First-principles data

Task: estimate the HSE06 with spin–orbit coupling result for holes in LaAgOTe (P4/nmm).
Answer: Seebeck coefficient at 900 K (doping 1e+18 per cm³) 598 μV/K, Seebeck coefficient at 900 K (doping 1e+19 per cm³) 402 μV/K, Seebeck coefficient at 900 K (doping 1e+20 per cm³) 221 μV/K and Seebeck coefficient at 900 K (doping 1e+21 per cm³) 95 μV/K

As measured, Hf (hexagonal, P63/mmc) has a resistivity of 32 μΩ cm (single crystal, in the basal plane, 273 K) and a resistivity of 32.7 μΩ cm (single crystal, along c, 273 K).
Task: estimate the r2SCAN result for Hf (P6/mmm).
Answer: resistivity at 300 K (a) 36 μΩ cm and resistivity at 300 K (c) 38 μΩ cm

Q: What does r2SCAN+rVV10 give for CaY2Te4 (Imma) (at 300 K)?
A: The lattice thermal conductivity (a) is 4.2 W/(m K), the lattice thermal conductivity (b) is 2.9 W/(m K) and the lattice thermal conductivity (c) is 3.6 W/(m K).

Q: What does HSE06 with spin–orbit coupling give for n-type conduction in barium magnesium antimonide BaMg5Sb4 (#164)?
A: The Seebeck coefficient at 600 K (doping 1e+18 per cm³) is -562 μV/K, the Seebeck coefficient at 600 K (doping 1e+19 per cm³) is -369 μV/K, the Seebeck coefficient at 600 K (doping 1e+20 per cm³) is -181 μV/K and the Seebeck coefficient at 600 K (doping 1e+21 per cm³) is -49 μV/K.

Q: What does r2SCAN with spin–orbit coupling give for the barium calcium palladium oxide BaCa2PdO5 (#71) (remark: The undoped crystal's own electrons and holes change the coefficient by 10 μV/K or more up to 10²⁰ per cm³ at 300 K, up to 10²¹ at 600 K and up to 10²¹ at 900 K, and the second set's often at heavier doping and lower temperature too. Those values, of which some even have their sign reversed, hang on the overlap, and on giving electrons and holes the same relaxation time. r2SCAN can close a real gap. HSE06 gives these bands a gap of 1.29 eV)?
A: The undoped Seebeck coefficient (a, 300 K) is -113 μV/K, the undoped Seebeck coefficient (a, 600 K) is -156 μV/K, the undoped Seebeck coefficient (a, 900 K) is -148 μV/K, the undoped Seebeck coefficient (b, 300 K) is 137 μV/K, the undoped Seebeck coefficient (b, 600 K) is 160 μV/K and the undoped Seebeck coefficient (b, 900 K) is 164 μV/K.

Q: What does r2SCAN with spin–orbit coupling give for p-type transport in yttrium silver scandium oxide YAg2ScO4 (#164)?
A: The Seebeck coefficient at 300 K (doping 1e+18 per cm³) is 753 μV/K, the Seebeck coefficient at 300 K (doping 1e+19 per cm³) is 555 μV/K, the Seebeck coefficient at 300 K (doping 1e+20 per cm³) is 358 μV/K and the Seebeck coefficient at 300 K (doping 1e+21 per cm³) is 171 μV/K.

Task: estimate the r2SCAN+rVV10 result for Ti(N3)Cl3 (#2).
Answer: mean phonon frequency (Ti) 273 cm-1, mean phonon frequency (N) 648 cm-1 and mean phonon frequency (Cl) 180 cm-1

Task: estimate the r2SCAN+rVV10 and r2SCAN result for W2TeSe3 (P3m1).
Answer: largest longitudinal e 0.15 C/m², largest longitudinal d 3.1 pC/N, largest shear d 2.3 pC/N, size of hydrostatic d 3.0 pC/N, largest longitudinal g 50.1 mV m/N and largest thickness coupling k2 0.7 %